The recoil ejection of O from the surface of bare bixbyite In2O3(111) (O atom 1.36 Å below the topmost atom, with 4 O-In bonds to the surface, 7.58 eV recoil along the outward surface normal, 1.78 nm² cell, 0 K, single trajectory) was studied in r2SCAN molecular dynamics, where its instantaneous restoring force experienced by O at time 5.68 fs equals 1.28 eV/Å, its instantaneous restoring force experienced by O at time 11.63 fs equals 2.87 eV/Å, its instantaneous restoring force experienced by O at time 17.13 fs equals 3.83 eV/Å, its instantaneous restoring force experienced by O at time 25.12 fs equals 3.16 eV/Å, its instantaneous restoring force experienced by O at time 35.67 fs equals 1.34 eV/Å and its instantaneous restoring force experienced by O at time 48.65 fs equals 0.85 eV/Å.